Calculated properties

r2SCAN meta-GGA run on wurtzite-derived Zn2PN3 finished: volume = 10.4 Å³ per atom